| compound | symmetry | system | observed | functional | remark | result |
|---|---|---|---|---|---|---|
| orthorhombic Sc4Os2InAl | Pmmm, no. 47 | - | - | PW91 | - | volume 18.9 Å³ per atom |
| hexagonal MoCo9 | P-6m2, no. 187 | +1.6% biaxial strain in the (0001) plane | - | PBEsol | - | strain along the (0001) plane normal -0.997 % |
| rutile titanium dioxide | P42/mnm, no. 136 | - | TiO2 (anatase, I41/amd): electron mass = 1 m_e (smallest effective mass, slightly oxygen-deficient) | PBEsol | doubtful | CBM effective mass 0.83 m0 |
| trigonal Al6PAs5 | P3m1, no. 156 | - | - | revPBE+D3 | - | computed band gap 1.44 eV |